DFT results

crystal & symmetry & case & method & remark & isotropic component of the aluminum-27 hyperfine interaction [MHz] & ²⁷Al anisotropic hyperfine constant b (A∥ = a + 2b) [MHz] \\
\hline
wurtzite AlN & #186 & point defect Os$_{\mathrm{Al}}$, charge -1, spin 1, about C3v symmetry, nucleus: Al with 4 N at 1.82 to 1.90 Å, 3.14 Å from the atom with the most spin, mean of 6 alike & DD-PBE0 on HSE06 geometries & the isotropic part lacks core polarization & 9.18 & -0.72 \\